First-principles data

formula & case & functional & remark & energy relative to 0.917 rutile TiO2 + 0.042 corundum Al2O3 [meV per formula unit] \\
\hline
rutile-structured TiO$_2$ with 2 aluminum substituted for titanium and 1 missing oxygen atom per 24 formula units & lowest arrangement found, stress-free & r2SCAN+rVV10 & not checked against measurements & 80.0 \\